Simulation summary

We ran r²SCAN on the holmium gallium oxide Ho₃GaO₆ (No. 36) (at 600 K) and found that its frequency below which phonons contribute 50% of κL in 100 nm grains is 60 cm⁻¹ and its frequency below which phonons contribute 90% of κL in 100 nm grains is 193 cm⁻¹.

When the scandium indium zirconium selenide Sc₃In₃ZrSe₈ (No. 166) (at 300 K) is calculated with r²SCAN+rVV10, the a-axis phonon thermal conductivity κph is 1.2 W/(m·K), the lattice thermal conductivity κl in the b direction is 1.2 W/(m·K) and the lattice thermal conductivity κl in the c direction is 0.41 W/(m·K).

We ran r²SCAN on alpha-Hf (remark: without LO-TO splitting) and found that its highest optical phonon frequency at Γ is 95 cm⁻¹.

When InAsS₃ (No. 62) is calculated with r²SCAN+rVV10, the rms vibrational amplitude of S in the a direction at 298 K is 0.133 Å, the rms displacement of S along the b axis at 298 K is 0.103 Å and the r.m.s. amplitude of thermal vibration of S along the c-axis at T = 298 K is 0.129 Å.

We ran r²SCAN on the sodium neodymium sulfide NaNdS₂ (No. 166) and found that its average frequency weighted by the Na partial VDOS is 141 cm⁻¹, its average frequency weighted by the Nd partial VDOS is 111 cm⁻¹ and its average frequency weighted by the S partial VDOS is 213 cm⁻¹.

When valence-band holes in barium silver antimonide BaAgSb (No. 194) is calculated with r²SCAN with spin–orbit coupling (remark: The undoped crystal's own electrons and holes change the coefficient by 10 μV/K or more up to 10¹⁸ per cm³ at 300 K, up to 10¹⁹ at 600 K and up to 10¹⁹ at 900 K, and the second set's often at heavier doping and lower temperature too. Those values hang on the gap, and on giving electrons and holes the same relaxation time. r2SCAN usually makes a gap too narrow. HSE06 gives these bands a gap of 0.33 eV), the S (300 K, doping 1e+18 cm⁻³) is 185 μV/K, the S (300 K, doping 1e+19 cm⁻³) is 87 μV/K and the S (300 K, doping 1e+20 cm⁻³) is 45 μV/K.

We ran r²SCAN with spin–orbit coupling on holes in YSb3S6 (P21/m) (remark: The undoped crystal's own electrons and holes change the coefficient by 10 μV/K or more up to 10¹⁸ per cm³ at 900 K, and the second set's often at heavier doping and lower temperature too. Those values hang on the gap, and on giving electrons and holes the same relaxation time. r2SCAN usually makes a gap too narrow. HSE06 gives these bands a gap of 1.49 eV) and found that its (PF/τ)_max (300 K) is 5.9 ×10¹⁰ W/(m K² s), its (PF/τ)_max (600 K) is 10 ×10¹⁰ W/(m K² s) and its (PF/τ)_max (900 K) is 13 ×10¹⁰ W/(m K² s).

When K₃BP₂ (No. 15) is calculated with r²SCAN+rVV10, the per-axis rms displacement of K atoms from equilibrium at 298 K is 0.169 Å, the per-axis rms displacement of B atoms from equilibrium at 298 K is 0.131 Å and the per-axis rms displacement of P atoms from equilibrium at 298 K is 0.155 Å.

When ordered GaSb₀.₇₅As₀.₂₅ (No. 215) is calculated with r²SCAN+rVV10, the vibrational contribution to the free energy at 50 K is 28 meV per atom, the vibrational contribution to the free energy at 100 K is 23 meV per atom, the vibrational contribution to the free energy at 200 K is 1 meV per atom, the vibrational contribution to the free energy at 298 K is -31 meV per atom, the vibrational contribution to the free energy at 600 K is -175 meV per atom and the vibrational contribution to the free energy at 1000 K is -425 meV per atom.

We ran r²SCAN+rVV10 and r²SCAN on Sr4Bi2O (I4mm) and found that its square of the largest thickness-shear coupling factor k is 18.4 %, its highest transverse thin-film piezoelectric coefficient e31,f is 1.26 C/m² and its largest energy harvesting figure of merit e31,f²/ε is 4.4 GPa.

We ran r²SCAN on KCu(CO3)F (Pmc21) and found that its vibrational contribution to the free energy at 50 K is 83 meV per atom, its vibrational contribution to the free energy at 100 K is 81 meV per atom, its vibrational contribution to the free energy at 200 K is 69 meV per atom, its vibrational contribution to the free energy at 298 K is 50 meV per atom, its vibrational contribution to the free energy at 600 K is -41 meV per atom and its vibrational contribution to the free energy at 1000 K is -215 meV per atom.

We ran r²SCAN+U on the magnesium cobalt oxide Mg₅CoO₆ (No. 12) and found that its formation energy relative to the convex hull is 2 meV per atom and its mass density is 4.09 g/cm³.

When ZrCuSiAs-type LaMnAsO (P4/nmm) (at 600 K) is calculated with r²SCAN, the median mean free path Λ of thermal energy carriers is 18 nm, the median speed of heat-carrying phonons is 2.4 km/s and the median τph (heat carriers) is 7.9 ps.

When AlB2-type NbB₂ (No. 191) (at 300 K) is calculated with r²SCAN, the median mean free path Λ of thermal energy carriers is 160 nm, the median speed of heat-carrying phonons is 3.8 km/s and the median τph (heat carriers) is 37 ps.

When mobile electrons in calcium silver telluride CaAg₂Te₂ (No. 164) is calculated with HSE06 with spin–orbit coupling, the S (600 K, doping 1e+18 cm⁻³) is -346 μV/K, the S (600 K, doping 1e+19 cm⁻³) is -165 μV/K and the S (600 K, doping 1e+20 cm⁻³) is -54 μV/K.

We ran r²SCAN on BaCaO₄ (No. 2) and found that its frequency of the strongest IR mode is 238 cm⁻¹, its intensity of the strongest infrared line is 360 km/mol, its total intensity of the IR-active modes is 1922 km/mol and its highest polar longitudinal optical phonon frequency is 457 cm⁻¹.